Computed values

Compound, Symmetry, Theory, Minimum direct energy gap less the fundamental gap with the dielectric-dependent hybrid DD-r²SCANH [eV]
YCu2ScS4, Pm, DD-r²SCANH with spin-orbit coupling, 0.32
indium digermanate, "Fd3̄m, #227", DD-r²SCANH with spin-orbit coupling, 0.00
ZrTeO4, P21/c, DD-r²SCANH with spin-orbit coupling, 0.07
RbF, Pm-3m, DD-r²SCANH with spin-orbit coupling, 0.00
Li2CuAsS4, I-4, DD-r²SCANH with spin-orbit coupling, 0.10
CuZnSiP₅, "I4̄, #82", DD-r²SCANH with spin-orbit coupling, 0.03
Lu₈O₁₁, "Cc, #9", DD-r²SCANH with spin-orbit coupling, 0.03
Ca2SbN3, C2/m, DD-r²SCANH with spin-orbit coupling, 0.00
ZnBeAlPN4, I-4, DD-r²SCANH with spin-orbit coupling, 0.54
SrAl₂Te₄, "I422, #97", DD-r²SCANH with spin-orbit coupling, 0.32
Bi₂Se₂S, "Pnma, #62", DD-r²SCANH with spin-orbit coupling, 0.03
NaBeAs, "P4/nmm, #129", DD-r²SCANH with spin-orbit coupling, 0.05